{"compound": "orthorhombic CaYB3O7", "space_group": "Cmm2", "method": "r²SCAN", "ρ [g/cm³]": 4.07, "energy above the convex hull of competing phases [meV per atom]": 32, "cohesive energy Ec [eV/atom]": 6.81}
{"compound": "monoclinic Ba2PbHgO6", "space_group": "C2/m", "method": "r²SCAN", "ρ [g/cm³]": 8.29, "energy above the convex hull of competing phases [meV per atom]": 136, "cohesive energy Ec [eV/atom]": 3.98, "density of states at the Fermi level [per eV per atom]": 0.20}
{"compound": "Rb7GaP8O24", "space_group": "P1", "method": "r²SCAN+rVV10", "ρ [g/cm³]": 3.39, "energy above the convex hull of competing phases [meV per atom]": 54, "cohesive energy Ec [eV/atom]": 5.04}
{"compound": "monoclinic CsIr5S8", "space_group": "C2/m", "method": "r²SCAN", "ρ [g/cm³]": 8.25, "energy above the convex hull of competing phases [meV per atom]": 56, "cohesive energy Ec [eV/atom]": 4.84}
{"compound": "trigonal MoO2F", "space_group": "P3_121", "method": "r²SCAN+rVV10", "ρ [g/cm³]": 4.30, "energy above the convex hull of competing phases [meV per atom]": -42, "cohesive energy Ec [eV/atom]": 5.53, "density of states at the Fermi level [per eV per atom]": 0.30}
{"compound": "cubic HfV2O7", "space_group": "Pa-3", "method": "r²SCAN+U+rVV10", "ρ [g/cm³]": 3.76, "energy above the convex hull of competing phases [meV per atom]": 3}
{"compound": "AgGaSnSiP4", "space_group": "I-4", "method": "r²SCAN", "ρ [g/cm³]": 4.36, "energy above the convex hull of competing phases [meV per atom]": 46, "cohesive energy Ec [eV/atom]": 3.58}
{"compound": "orthorhombic Ca2CuNi2V3O12", "space_group": "Iba2", "method": "r²SCAN+U", "ρ [g/cm³]": 4.27, "energy above the convex hull of competing phases [meV per atom]": 16}
{"compound": "rhombohedral SrNi12B6", "space_group": "R-3m", "method": "r²SCAN", "ρ [g/cm³]": 7.39, "energy above the convex hull of competing phases [meV per atom]": -55, "cohesive energy Ec [eV/atom]": 5.34, "density of states at the Fermi level [per eV per atom]": 0.47}
{"compound": "tetragonal Ba2CaMoO6", "space_group": "I4/m", "method": "r²SCAN+U", "ρ [g/cm³]": 5.70, "energy above the convex hull of competing phases [meV per atom]": -49}
{"compound": "TlBi3", "space_group": "Pm-3m", "method": "r²SCAN+rVV10", "ρ [g/cm³]": 11.21, "energy above the convex hull of competing phases [meV per atom]": 125, "cohesive energy Ec [eV/atom]": 2.38, "density of states at the Fermi level [per eV per atom]": 0.44}
{"compound": "orthorhombic NbMoO4", "space_group": "P2_12_12_1", "method": "r²SCAN+U", "ρ [g/cm³]": 5.58, "energy above the convex hull of competing phases [meV per atom]": 72}
{"compound": "monoclinic K4(O2)F2", "space_group": "C2/m", "method": "r²SCAN+rVV10", "ρ [g/cm³]": 2.59, "energy above the convex hull of competing phases [meV per atom]": 36, "cohesive energy Ec [eV/atom]": 3.46}
{"compound": "orthorhombic BaZn3O4", "space_group": "Cmc2_1", "method": "r²SCAN", "ρ [g/cm³]": 6.12, "energy above the convex hull of competing phases [meV per atom]": 34, "cohesive energy Ec [eV/atom]": 4.14}
{"compound": "tetragonal MgHg2Cd2Se5", "space_group": "I-4m2", "method": "r²SCAN+rVV10", "ρ [g/cm³]": 6.17, "energy above the convex hull of competing phases [meV per atom]": 19, "cohesive energy Ec [eV/atom]": 2.61}
{"compound": "orthorhombic SrLaAl3O7", "space_group": "Cmm2", "method": "r²SCAN", "ρ [g/cm³]": 4.28, "energy above the convex hull of competing phases [meV per atom]": 1, "cohesive energy Ec [eV/atom]": 6.48}